Calculated properties

When polar orthorhombic (Pca21) Hf0.5Zr0.5O2 with Er on 6.25% of the cation sites and compensating vacancies on 1.56% of the O sites ((111) film at -2% biaxial strain, one quasi-random Hf15Zr15Er2O63 cell) is calculated with r2SCAN+rVV10, the effective coordination number of O is 3.4 and the mean bond length of O is 2.126 Å.
When wurtzite-type ZnO with lithium substituted on 4.17% and indium on 4.17% of the cation sites (cell and ions relaxed to zero stress, single Zn₄₄Li₂In₂O₄₈ SQS cell) is calculated with r2SCAN+rVV10, the effective coordination number of O is 4.0 and the mean bond length of O is 1.971 Å.
We ran r2SCAN+rVV10 on aluminum-doped Hf₀.₅Zr₀.₅O₂, antipolar orthorhombic phase (Pbca), 6.25% of cation sites doped, 1.56% of oxygen sites vacant as compensation (in-plane cell vectors of the polar phase's (111) plane scaled by +2% biaxial strain, own orientation of lowest energy, one special quasi-random Hf₁₅Zr₁₅Al₂O₆₃ cell) and found that its effective coordination number of O is 3.3 and its mean bond length of O is 2.127 Å.
We ran r2SCAN+rVV10 on La-doped polar orthorhombic Hf₀.₅Zr₀.₅O₂ (Pca2₁) with La on 6.25% of cation sites and charge-compensating vacancies on 1.56% of O sites (in-plane cell vectors of the polar phase's (111) plane scaled by -2% biaxial strain, own orientation of lowest energy, one special quasi-random Hf₁₅Zr₁₅La₂O₆₃ cell) and found that its effective coordination number of O is 3.3 and its mean bond length of O is 2.127 Å.
We ran r2SCAN+rVV10 on antipolar orthorhombic (Pbca) HfO2 with La on 12.5% of the cation sites and W on 6.25% of the cation sites (stress-free, one quasi-random Hf26La4W2O64 cell) and found that its effective coordination number of O is 3.2 and its mean bond length of O is 2.126 Å.
When (Ba, Ta) co-doped monoclinic ZrO₂ (P21/c) with 3.12% Ba and 6.25% Ta on the cation sites (cell and ions relaxed to zero stress, single Zr₂₉Ta₂BaO₆₄ SQS cell) is calculated with r2SCAN+rVV10, the effective coordination number of O is 3.3 and the mean bond length of O is 2.137 Å.
When antipolar orthorhombic (Pbca) ZrO2 with Ga on 6.25% of the cation sites, Sc on 6.25% of the cation sites and compensating vacancies on 3.12% of the O sites (stress-free, one quasi-random Zr28Ga2Sc2O62 cell) is calculated with r2SCAN+rVV10, the effective coordination number of O is 3.4 and the mean bond length of O is 2.130 Å.
When wurtzite GaN with Zn on 8.33% of the cation sites and O on 8.33% of the anion sites (stress-free, one quasi-random Ga44Zn4N44O4 cell) is calculated with r2SCAN+rVV10, the effective coordination number of O is 3.8 and the mean bond length of O is 1.995 Å.
When P42/nmc HfO₂ containing 6.25 cation% Gd, 3.12 cation% Ce and compensating vacancies on 1.56% of O sites (cell and ions relaxed to zero stress, single Hf₂₉Gd₂CeO₆₃ SQS cell) is calculated with r2SCAN+rVV10, the effective coordination number of O is 3.4 and the mean bond length of O is 2.149 Å.
When magnesium-doped Hf₀.₅Zr₀.₅O₂, antipolar orthorhombic phase (Pbca), 3.12% of cation sites doped, 1.56% of oxygen sites vacant as compensation (in-plane cell vectors of the polar phase's (111) plane scaled by +2% biaxial strain, own orientation of lowest energy, one special quasi-random Zr₁₆Hf₁₅MgO₆₃ cell) is calculated with r2SCAN+rVV10, the effective coordination number of O is 3.4 and the mean bond length of O is 2.151 Å.
When tetragonal (P42/nmc) Hf0.5Zr0.5O2 with Nd on 18.8% of the cation sites and compensating vacancies on 4.69% of the O sites (stress-free, one quasi-random Hf13Zr13Nd6O61 cell) is calculated with r2SCAN+rVV10 (remark: the tetragonal cell is distorted, and is tetragonal only on average; nearer to cubic than to tetragonal), the effective coordination number of O is 3.4 and the mean bond length of O is 2.168 Å.
When antipolar orthorhombic (Pbca) Hf0.5Zr0.5O2 with Sb on 18.8% of the cation sites and compensating vacancies on 4.69% of the O sites (stress-free, one quasi-random Hf13Zr13Sb6O61 cell) is calculated with r2SCAN+rVV10 (remark: the antipolar phase is strongly distorted), the effective coordination number of O is 3.3 and the mean bond length of O is 2.133 Å.